Calculated properties

Crystal & Space group & System & Theory & Remark & Surface energy per unit area [J m⁻²] \\
\hline
cinnabar HgTe & - & (0001) surface plane & DFT (r2SCAN) & - & 0.2 \\
CaNd6Sc7Te14 & R-3 & (3-1-24) surface & DFT (r2SCAN) & - & 0.4 \\
V$_{3}$ON & No. 148 & (11$\bar{2}$3) surface plane & DFT (r2SCAN) & - & 1.6 \\
YNiZnSi$_{2}$ & No. 119 & (1 0 3) surface plane, without spin polarization & DFT (r2SCAN) & - & 1.4 \\
Cd2Ge3TeS5 & Cc & (11-1) surface & DFT (r2SCAN) & - & 0.2 \\
Cd$_{2}$Se$_{3}$S & No. 4 & (1 0 2) surface plane & r²SCAN+rVV10 & - & 0.5 \\
Cu$_{2}$Hg$_{3}$Ga$_{2}$S$_{2}$Cl$_{6}$ & No. 2 & (0 1 1) surface plane & DFT (r2SCAN) & - & 0.1 \\
Th4OsCSb2 & P-3m1 & (0001) surface & DFT (r2SCAN) & - & 1.1 \\
BaSeO3 & Cc & (021) surface & DFT (r2SCAN) & - & 0.4 \\
Al$_{2}$SbAs & No. 122 & (1 0 3) surface plane & DFT (r2SCAN) & - & 0.9 \\
Pb$_{2}$Re$_{2}$O$_{9}$ & No. 2 & (0 1 1) surface plane & DFT (r2SCAN) & - & 0.1 \\
GdLu$_{3}$O$_{6}$ & No. 6 & (2 0 $\bar{1}$) surface plane & DFT (r2SCAN) & - & 1.0 \\
Nd$_{3}$MoCr$_{2}$B$_{12}$ & No. 12 & (2 2 3) surface plane & DFT (r2SCAN) & - & 2.3 \\
Sc$_{4}$ZrP$_{5}$ & No. 194 & (10$\bar{1}$0) surface plane & DFT (r2SCAN) & - & 2.0 \\
Sc$_{3}$C$_{4}$ & No. 128 & (1 0 1) surface plane & DFT (r2SCAN) & - & 1.6 \\
B$_{8}$AsP & No. 160 & (10$\bar{1}$4) surface plane & r²SCAN+rVV10 & may be polar & 2.5 \\
Hg$_{2}$WO$_{4}$ & No. 14 & (3 1 1) surface plane & DFT (r2SCAN) & - & 0.5 \\
elpasolite-type K$_{2}$LiFeF$_{6}$ & No. 225 & (1 1 1) surface plane & DFT (r2SCAN) & - & 0.5 \\
Ir$_{2}$Pt$_{6}$BeSi$_{3}$ & No. 65 & (1 3 1) surface plane & DFT (r2SCAN) & - & 2.1 \\
CaGe2O5 & Pbam & (201) surface & DFT (r2SCAN) & - & 1.1 \\
RuBe$_{3}$ & No. 62 & (0 1 0) surface plane & DFT (r2SCAN) & - & 2.4 \\
Sb$_{2}$TeSe$_{2}$ & No. 62 & (1 2 0) surface plane & r²SCAN+rVV10 & - & 0.2 \\
Pb$_{4}$Bi$_{3}$ & No. 148 & (10$\bar{1}$0) surface plane & r²SCAN+rVV10 & perhaps lowered by a distortion & 0.5 \\
Li$_{7}$MgCu$_{4}$Ge$_{4}$ & No. 215 & (2 2 1) surface plane & r²SCAN+rVV10 & - & 1.2 \\